First-principles data

crystal & symmetry & system & functional & remark & density of electronic states g(E) within roughly 0.4 eV on either side of the Fermi level [states/eV per atom] \\
\hline
Mg$_{9}$Si$_{5}$ & #176 & Mo-for-Mg substitution (11-fold site), 1 in every 18 substituted & LAK & - & 0.226 \\
Ta2Nb3C2N3 & P3m1 & - & LDA & - & 0.453 \\
YPd5Al2 & Fmmm & - & N12 & doubtful & 0.279 \\
PtTe & #166 & - & LDA & - & 0.455 \\